First-principles data

PtIn$_{2}$ intermetallic [Fm$\bar{3}$m], +1.5% uniaxial strain along [110]
functional: WC
remark: without LO-TO splitting
ω$_{max}$(Γ): 139 cm-1